According to HSE06, Mg<sub>4</sub>VO<sub>5</sub> [I4/mmm] has a computed electronic band gap of 2.5 eV.
At the r2SCAN+rVV10 level, VMoS<sub>4</sub>F [P1] (remark: the magnetic order is undecided) shows a largest local moment of 1.77 μ_B, a μ<sub>0M</sub> of 0.08 T, a spin polarization ratio at the Fermi energy (absolute value) of 48 % and an E(lowest non-FM order) − E(FM) of -67 meV per magnetic atom.
At the r2SCAN level, Mg2MnVO4 [P2/m] shows a magnetic moment per atom of 0.0 μB/atom.
According to r2SCAN, Sc2W [P-3] (remark: the magnetic order is undecided) has a largest local moment of 0.49 μ_B, a μ<sub>0M</sub> of 0.01 T, a spin polarization ratio at the Fermi energy (absolute value) of 3 % and an E(lowest non-FM order) − E(FM) of 0.0 meV per magnetic atom.
At the PBEsol+DMFT at 600 K with a fixed double counting, paramagnetic level, Zr<sub>2</sub>FePd [Fm-3m] (double counting: fixed, bands: pbesol, kelvin: 600) shows a paramagnetic DMFT band gap of 0.0 eV, a m*/m<sub>DFT</sub> from DMFT of 1.21, a Sommerfeld parameter γ per f.u. in dynamical mean-field theory (DMFT) of 10.2 mJ/(mol K²), a maximum persistent local magnetic moment along one axis in the paramagnetic state (DMFT) of 0.45 μ_B and a max. local √⟨m_z²⟩ (DMFT) of 1.84 μ_B.
According to r2SCAN+U, Au<sub>5</sub>VO<sub>4</sub> [C2/c] has a heat of formation of -0.8 eV per atom.
According to r2SCAN, LaNbSn<sub>2</sub> [Cmcm] has an average volume per atom of 27 Å^3/atom.
According to r2SCAN+rVV10, Hf<sub>2</sub>TeO<sub>6</sub> [I4/mmm] has a magnetic moment per atom of 0.0 μB/atom.
According to r2SCAN, SrAgNbO<sub>4</sub> [Pc] has a heat of formation of -2.5 eV per atom.
At the r2SCAN level, Hf<sub>2</sub>TaC<sub>2</sub>N [P-3m1] shows a modulus of elasticity in shear of 201 GPa and an E-modulus of 487 GPa.
According to r2SCAN, Sr<sub>4</sub>ZnO<sub>5</sub> [Pmc2<sub>1</sub>] (spin polarization neglected) has a computed electronic band gap of 3.2 eV.
According to HSE06, Cs<sub>2</sub>K<sub>2</sub>PtC<sub>2</sub>I<sub>2</sub> [C2/m] has a computed min. direct gap of 1.72 eV.
According to r2SCAN, TiTa<sub>2</sub>Co<sub>9</sub> [P6<sub>3</sub>/mmc] (spin polarization neglected) has a heat of formation of -0.1 eV per atom.
According to r2SCAN, MgSiO<sub>3</sub> [R32] has a magnetic moment per atom of 0.0 μB/atom.
According to r2SCAN, Fe<sub>3</sub>CoAl<sub>4</sub> [Cmmm] has a heat of formation of -0.3 eV per atom.
According to r2SCAN+rVV10, NbSbSe<sub>4</sub> [P-6m2] has a heat of formation of -0.4 eV per atom.